Calculated properties

Compound & Symmetry & Case & Theory & Remark & Result \\
\hline
CuAg3Cd2I8 & C2 & - & HLE16 & - & conduction-band effective mass 0.60 mₑ \\
double perovskite Cs2NaSbCl6 & Fm-3m & neutral Sb vacancy, 40-atom cell & AM05 & - & calculated widest band gap in the vicinity of the Fermi level 2.808 eV; calculated ε(lowest unoccupied) − ε(highest occupied) 0.068 eV \\
Mn3Ga2Al & Cmmm & - & DFT (PBEsol) & - & total magnetic moment per atom 1.18 Bohr magnetons per atom \\
RhCu2Al4 & Cmmm & - & DFT (PBEsol) & - & unit-cell parameter a 6.077 angstrom; unit cell dimension b 8.063 angstrom; unit-cell edge length c 4.049 angstrom \\
(100)-oriented anti-K2NiF4-type K4OBr2 surface & - & d_slab = 5.1 Å & PBEsol+D3 & - & electron affinity χ 0.63 eV \\
Zr3NbC2N2 & R-3m & - & r²SCAN+SOC & - & mean density of states in a window of roughly ±0.4 eV centred on E_F 0.301 states/eV per atom \\
Al5NP4 & I-4 & neutral aluminum vacancy (V_Al) (next to 1 N), 30-atom simulation cell & BLYP+D3 & doubtful & calculated widest band gap in the vicinity of the Fermi level 0.560 eV \\
MgAu3Cu & C2/c & neutral gold-on-magnesium antisite defect (Au_Mg), 30-atom simulation cell & r²SCAN+SOC & - & mean density of states in a window of roughly ±0.4 eV centred on E_F 0.285 states/eV per atom \\
ordered Mg0.6Zn0.4 & Immm & - & PET-OMat-S (machine-learned potential) & - & formation energy from the elements -0.06 eV/atom \\
La2Cu2O5 & Pbam & hafnium replacing copper (Hf_Cu), sublattice concentration 1/8 & DFT (r2SCAN) & - & unit-cell parameter a 5.567 angstrom; unit cell dimension b 10.47 angstrom; unit-cell edge length c 3.983 angstrom; average nearest-neighbor distance at the 4-coordinate dopant site 2.035 angstrom; relative change in volume per atom 4.407 % \\
(110)-oriented ZrPtZnIn surface & F-43m & d_slab = 9.3 Å & DFT (PBEsol) & - & E_surf 1.17 J/m² \\
CuAlSTe & I212121 & tin replacing aluminum (Sn_Al), sublattice concentration 1/8 & vdW-DF-cx & doubtful: it includes the strain energy of another functional's geometry & ΔE_sub 1.80 eV \\